| compound | space group | case | functional | remark | result |
|---|---|---|---|---|---|
| AgF2 (argentic fluoride) | - | film, in (010) orientation,, ~11 Å thick, outermost F replaced by I | OFR2 | - | electronic density of states near the Fermi level (within about 0.2 eV) 0.637 states/eV per atom |
| hexagonal Sc3PtGa2Al3 | P-62m | - | HISS | - | electronic density of states near the Fermi level (within about 0.4 eV) 0.171 states/eV per atom |
| Au3Ag2In | Pmmn | neutral In-on-Ag antisite, 24-atom cell | DFT (r2SCAN) | - | electronic density of states near the Fermi level (within about 0.4 eV) 0.282 states/eV per atom |
| CdSn4Te5 | I4 | (100) surface, 9.8 Å film | PET-OMAD-S (machine-learned potential) | - | surface energy 0.29 J/m2 |
| L12 MnNi3 | Pm-3m | (311) slab, 6.3-Å-thick slab | DFT (r2SCAN) | - | electron work function 4.29 eV |
| rhombohedral Ba2GaAl | R3m | neutral aluminum vacancy defect (Vac_Al), cell size N_atoms = 28 | optB88-vdW | - | electronic density of states near the Fermi level (within about 0.4 eV) 0.898 states/eV per atom |
| tetragonal Np2Ni2In | P4/mbm | - | hybrid DFT (HSE06) | not the ground state | net magnetic moment μ 1.58 μB per atom |
| LaPd2Ga | R-3m | (11-20) surface, 4.4 Å film | rev-vdW-DF2 | doubtful: it includes the strain energy of another functional's geometry | surface energy 1.22 J/m2 |
| orthorhombic Ga2TeSe | Pnma | - | HISS+SOC | doubtful: the cells may be in different spin or electronic states, so their differences needn't come from the stated change | effective mass of electrons 0.25 m_e |
| tetragonal Y5InAl4 | P4/mmm | (110) slab, 10.1-Å-thick slab | DFT (r2SCAN) | - | electron work function 3.31 eV |
| monoclinic Hf2SSe3 | P2/m | - | DFT (r2SCAN) | doubtful: it includes the strain energy of another functional's geometry | formation energy from the elements -1.62 eV per atom |
| Fe2Co3 | - | film, in (0001) orientation,, roughly 8 Å in thickness, a {111} face of the cubic parent, outermost cobalt substituted with nickel | DFT (PBEsol) | - | mean nearest-neighbour distance 2.328 Å; vertical height h between the lowest and highest atoms 6.885 Å; first-neighbor distance from a substitutional site to the film's host atoms 2.250 Å |
| tetragonal Zr4CuGa | P4/mcc | (101) slab, 6.1-Å-thick slab | r²SCAN+rVV10 | - | electron work function 3.65 eV |
| tetragonal Rb2AsOF5 | I4mm | (100) slab, 5.9-Å-thick slab | hybrid DFT (HSE06) | - | computed energy band gap 5.58 eV |
| tetragonal ZrAg4 | I4/m | (110) slab, 4.6-Å-thick slab | DFT (LDA) | doubtful: it includes the strain energy of another functional's geometry | surface energy 1.74 J/m2 |
| tetragonal Mg2AgGaS4 | I-42m | - | DFT (LDA) | - | formation energy from the elements -1.05 eV per atom |